Simulation summary

[r²SCAN+U] ilmenite-type nickel titanate: linear strain along a (%) per 1% increase in volume = 0.27, axial strain ε_c (%) at a volume strain of 1% = 0.45
[DFT (r2SCAN)] Zr(PO4)F (space group C2/c): linear strain along a (%) per 1% increase in volume = -0.16, percentage b-axis strain at 1% volumetric strain = 0.89, axial strain ε_c (%) at a volume strain of 1% = 0.22
[r²SCAN+rVV10] LaPdSb2 (space group P4/nmm): linear strain along a (%) per 1% increase in volume = 0.30, axial strain ε_c (%) at a volume strain of 1% = 0.41
[DFT (r2SCAN)] Zn3BeS4 (space group R3m): linear strain along a (%) per 1% increase in volume = 0.35, axial strain ε_c (%) at a volume strain of 1% = 0.30
[DFT (r2SCAN)] NaLa2TaO6 (space group P21/c): linear strain along a (%) per 1% increase in volume = 0.25, percentage b-axis strain at 1% volumetric strain = 0.31, axial strain ε_c (%) at a volume strain of 1% = 0.37
[r²SCAN+U] SrZnCoF6 (space group P-31c): linear strain along a (%) per 1% increase in volume = 0.22, axial strain ε_c (%) at a volume strain of 1% = 0.55
[DFT (r2SCAN)] strontium pyroborate (space group P21/c): linear strain along a (%) per 1% increase in volume = 0.30, percentage b-axis strain at 1% volumetric strain = 0.24, axial strain ε_c (%) at a volume strain of 1% = 0.44
[DFT (r2SCAN)] tetragonal pentamolybdenum trisilicide (space group I4/mcm): linear strain along a (%) per 1% increase in volume = 0.31, axial strain ε_c (%) at a volume strain of 1% = 0.38
[DFT (r2SCAN)] Ti3InO (space group Cmcm): linear strain along a (%) per 1% increase in volume = 0.30, percentage b-axis strain at 1% volumetric strain = 0.38, axial strain ε_c (%) at a volume strain of 1% = 0.32
[r²SCAN+U] CaCrP2O7 (space group P-1): linear strain along a (%) per 1% increase in volume = 0.01, percentage b-axis strain at 1% volumetric strain = 0.24, axial strain ε_c (%) at a volume strain of 1% = 0.71
[r²SCAN+rVV10] SiTeSe (space group C2/m): linear strain along a (%) per 1% increase in volume = 0.47, percentage b-axis strain at 1% volumetric strain = 0.08, axial strain ε_c (%) at a volume strain of 1% = 0.36
[DFT (r2SCAN)] CaZn2P2 (space group P-3m1): linear strain along a (%) per 1% increase in volume = 0.30, axial strain ε_c (%) at a volume strain of 1% = 0.39